When the (100) facet of orthorhombic GeSe2 (Fdd2) (film 12.7 angstroms in thickness) is calculated with DFT (PBE), the electron affinity is 4.26 eV.

When a neutral Se interstitial (Se_i) in trigonal ZrTiS2Se2 (P3m1) (24-atom supercell at -3% (0001) epitaxial strain) is calculated with DFT-LDA (remark: doubtful: the moment doesn't fit the electron count, so bands are partly filled on this k-mesh), the net spin moment of the cell is 0.536 μB and the largest spin moment on one atom is 0.091 μB.

When the (10-10) surface of wurtzite AlN (P63mc) (10.8 Å film) is calculated with revTPSS, the electron affinity is 2.85 eV. Measurements on AlN (wurtzite, P63mc) find an electron affinity of 1.9 eV (298 K).

When monoclinic Zr2Si2SO7 (Cm) is calculated with r2SCAN meta-GGA, the hole mass (harmonic mean over directions) is 1.577 m_e.

We ran MACE-MPA-0 (machine-learned potential) on Cu2SeSO8 (Amm2) (remark: doubtful: the cell and its end members may not have kept one structure) and found that its energy of mixing from CuSeO4 and CuSO4 in the Cmcm structure is 5.091 meV/atom.

When InGa4AlAs6 (P3m1) is calculated with DFT (PBE), the calculated widest gap near the Fermi level is 0.231 eV and the calculated gap between filled and empty levels is 0.231 eV.

When tetragonal In3P2As (I-4m2) is calculated with PET-OMAD-S (machine-learned potential), the shear modulus (Hill average) is 29.13 GPa, the Young's modulus (Hill average) is 75.46 GPa, the elastic constant C11 is 107.6 GPa, the elastic constant C12 is 28.46 GPa, the elastic constant C13 is 48.88 GPa and the elastic constant C33 is 85.25 GPa.

When the (11-20) facet of trigonal LaYO3 (P3m1) (film 7.6 angstroms in thickness) is calculated with HSE06@PBE, the ionization energy is 5.39 eV.

We ran DFT-LDA on a neutral Al antisite on the Ir site (Al_Ir) in cubic Ir3Al (Pm-3m) (32-atom supercell) and found that its density of states within about 0.4 eV of the Fermi level is 0.928 states/eV per atom.

We ran DFT (PBE) on the (010) surface of HfSnO4 (P21/c) (4.8 Å film) and found that its ionization energy is 7.57 eV.

We ran r2SCAN meta-GGA on orthorhombic GaAl4Sb5 (Imm2) and found that its formation energy is -0.26 eV per atom.

We ran HSE06 hybrid DFT on an ultrathin sheet of AlGa3N4 and found that its electron affinity is 2.40 eV.

We ran MACE-MPA-0 (machine-learned potential) on the (100) facet of tetragonal GaAl2PAs2 (I-4m2) (film 6.0 angstroms in thickness) and found that its surface energy is 0.66 J/m².

When the (11-20) facet of rhombohedral CdSiAs2 (R3m) (film 8.2 angstroms in thickness) is calculated with PBE+D3(BJ), the ionization energy is 4.73 eV.

We ran DFT (PBEsol) on Al4As3Sb (Pmm2) and found that its volume is 24.4 Å³ per atom.

We ran DFT (PBE) on rhombohedral Zn2Sc3GaO8 (R-3m) and found that its bulk modulus is 151 GPa.